Calculations on Ac3AlS6 (space group Cmc21) with AMSET (on r2SCAN's bands) yield an electron drift mobility in the photodiode of 9.2 cm²/(V s) and a hole mobility in the photodiode of 6.2 cm²/(V s).

Calculations on GaGeO3 (space group P-31m, trigonal) with AMSET (on r2SCAN's bands) yield an electron drift mobility in the photodiode of 185.5 cm²/(V s) and a hole mobility in the photodiode of 32.8 cm²/(V s).

With AMSET (on r2SCAN's bands), we obtain for Ca2HfO4 (space group Pbam) an electron drift mobility in the photodiode of 39.1 cm²/(V s) and a hole mobility in the photodiode of 4.4 cm²/(V s).

With AMSET (on r2SCAN's bands), we obtain for ZnNa6O4 (space group P6_3mc, hexagonal) an electron drift mobility in the photodiode of 64.1 cm²/(V s) and a hole mobility in the photodiode of 1.5 cm²/(V s).

Calculations on IrSnSe (space group P2_1/c, monoclinic) with AMSET (on HSE06's bands) yield an electron drift mobility in the photodiode of 16.1 cm²/(V s) and a hole mobility in the photodiode of 262.7 cm²/(V s).

With AMSET (on HSE06's bands), we obtain for SnGa4Sb2Se (space group I-42m, tetragonal) an electron drift mobility in the photodiode of 4512.2 cm²/(V s) and a hole mobility in the photodiode of 349.7 cm²/(V s).

Calculations on monoclinic gallium telluride with AMSET (on r2SCAN's bands) yield an electron drift mobility in the photodiode of 194.7 cm²/(V s) and a hole mobility in the photodiode of 71.3 cm²/(V s).

With AMSET (on r2SCAN's bands), we obtain for 24R-silicon carbide an electron drift mobility in the photodiode of 1097.2 cm²/(V s) and a hole mobility in the photodiode of 340.4 cm²/(V s).

Calculations on β-magnesium molybdate with AMSET (on r2SCAN's bands) yield an electron drift mobility in the photodiode of 2.4 cm²/(V s) and a hole mobility in the photodiode of 2.2 cm²/(V s).

With AMSET (on r2SCAN's bands), we obtain for SrGeO3 (space group P-1) an electron drift mobility in the photodiode of 32.2 cm²/(V s) and a hole mobility in the photodiode of 0.4 cm²/(V s).

With AMSET (on r2SCAN's bands), we obtain for BiLi3O4 (space group Pmn2_1, orthorhombic) an electron drift mobility in the photodiode of 43.2 cm²/(V s) and a hole mobility in the photodiode of 4.7 cm²/(V s).

Calculations on ScSbS3 (space group Pnma, orthorhombic) (wavelength: 405, thickness: 400, diameter: 20, bias: 0.8, gap: HSE06, bands: semilocal) with AMSET (on r2SCAN's bands) yield an electron drift mobility in the photodiode of 31.8 cm²/(V s) and a hole mobility in the photodiode of 10.9 cm²/(V s).